Formula  Symmetry  System  Functional  Remark  Result
Lu4NiGa12  Im-3m  -  r2SCAN  -  a 8.393 Å
zinc blende GaN with Mg on 8.33% of the cation sites and Nb on 4.17% of the cation sites  -  stress-free, one quasi-random Ga42Mg4Nb2N48 cell  PBEsol  not checked against measurements  lattice constant a 4.531 Å